At the DD-PBE0 on HSE06 geometries level, the B–vacancy complex (B_{Ga}–V_{Ga}) in GaAs (charge -2, spin 1/2, about Cs symmetry, nucleus: As with 1 B at 2.16 Å and 3 Ga at 2.49 Å, 3.48 Å from the atom with the most spin) (remark: the isotropic part lacks core polarization) shows an isotropic ⁷⁵As hyperfine coupling a of 58.5 MHz and an axial ⁷⁵As hyperfine coupling b (A∥ = a + 2b) of 13.9 MHz.